Calculated properties

crystal, case, method, remark, ¹⁷O quadrupole coupling constant (C_Q) [MHz]
low-density non-crystalline InGaZnO4 (mass density 4.75 g/cm³), "O atom (bonded to 1 In and 2 Ga; 2.78 Å from the defect) at an O vacancy holding one H (charge +1; as H on metal; the missing O was bonded to 1 Ga and 3 Zn; nearest metals Ga at 1.7 Å, Zn at 2.0 Å, Zn at 2.3 Å, Zn at 2.6 Å and Ga at 3.8 Å)", LAK on r²SCAN geometries, such values missed their lab check; a learned potential made the glass, 3.89